Computed values

| Compound | Symmetry | System | Functional | Remark | Result | measured |
|---|---|---|---|---|---|---|
| ZrTi3O8 | Cm | neutral Zr-on-Ti antisite (site 2 of 3), 36-atom cell, from the pure elements | PBEsol | - | formation energy -1.00 eV | - |
| YNbO4 | P2/c | (010) surface, 10.8 Å film | revPBE | - | calculated smallest direct gap 3.354 eV | bulk YNbO4 (C2/c): optical gap 4.3 eV (luminescence excitation spectrum) |
| ordered Ge₀.₁₂₅Si₀.₈₇₅ | R3 | Sb_Ge defect, 1 in 4 | LDA | doubtful: it includes the strain energy of another functional's geometry | substitution energy 0.57 eV | - |
| L12 Zr₃Al(111) surface | - | 5.0 Å film | PBEsol | - | surface energy 1.86 J/m² | - |
| ordered Ge₁.₅Si₁.₅N₄ | R3 | Siᵢ× defect, 28-atom cell, from the pure elements | PET-OMat-S+D3(BJ) (machine-learned potential) | - | formation energy 6.78 eV | - |
| Ag₃LiS₂ | Ibam | - | PET-OMat-S (machine-learned potential) | - | formation energy -0.42 eV per atom | - |
| CdCl2 | R-3m | sheet, 3 layers | PBE+D3(BJ) | - | electron affinity 4.31 eV | - |
| tungsten digermanide | I4/mmm | Sn_Ge defect, 1 in 18 | MACE-MPA-0 (machine-learned potential) | - | substitution energy 0.95 eV | - |
| TaSnS4 | - | sheet | PBE | doubtful | density of states within about 0.4 eV of the Fermi level 0.307 states/eV per atom | - |
| In₂AlN₃ | Cmc2₁ | - | PET-OMat-S (machine-learned potential) | - | formation energy -0.45 eV per atom | - |
| aluminium | - | (10-10) surface slab, about 7 Å thick, with Ru for the outermost Al | PBE | - | work function 4.36 eV | - |
| Zr3S2Se4 | P-3m1 | neutral Se-on-S antisite, 36-atom cell, from the pure elements | SevenNet-l3i5+D3(BJ) (machine-learned potential) | - | formation energy 0.50 eV | - |